{"compound": "gaseous PbH2", "system": "name: lead dihydride", "method": "ωB97M-V//ωB97X-D3(BJ)", "Pb 6p weight in the excess-electron MO of the relaxed anion [%]": 100, "excess-electron orbital RMS radius (optimised anion) [Å]": 2.2}